DFT results

[HISS] oxygen vacancy (V_O) close to the interface between amorphous SiO₂ and amorphous InGaZnO₄ (model 2), d = 5.2 Å from interface 1 into a-InGaZnO₄, first shell 1 Ga / 1 In / 2 Zn (remark: one site in one model; one charge is only metastable; the glass itself may hold the carrier; a nearby site is lower; a lower state of another sort isn't counted; not converged with the cell's size; a lower structure may be missing; the same calculation in HSE06 missed its lab check): Fermi level above the amorphous InGaZnO₄ VBM at which charge states +2 and +1 have equal formation energy = 3.65 eV
[TASK] V_O with added H near the a-Al₂O₃/a-InGaZnO₄ interface, in the amorphous InGaZnO₄, 0.2 Å away from interface 1 (remark: one site in one model; the glass itself may hold the carrier; the passivant doesn't stay bonded at the defect; its depth differs with its charge; the same calculation in HSE06 missed its lab check): Fermi level above the amorphous InGaZnO₄ VBM at which charge states +3 and +1 have equal formation energy = 1.53 eV
[hybrid DFT (HSE06)] interstitial O near the a-HfO₂/a-InGaZnO₄ interface, 0.5 Å into the amorphous HfO2 from interface 1, bonded to 1 O + 1 Zn at charge +2, bonded to 1 Hf + 1 In + 1 Zn at charge -2 (remark: one site in one model; its depth differs with its charge; this method missed its lab check): Fermi level above the amorphous InGaZnO₄ VBM at which charge states +1 and 0 have equal formation energy = 1.02 eV, thermodynamic transition level (+1/0), energy below the conduction band minimum of amorphous InGaZnO₄ = 1.60 eV, Fermi level above the amorphous HfO₂ VBM at which charge states +1 and 0 have equal formation energy = 0.75 eV, thermodynamic transition level (+1/0), energy below the conduction band minimum of amorphous HfO₂ = 4.81 eV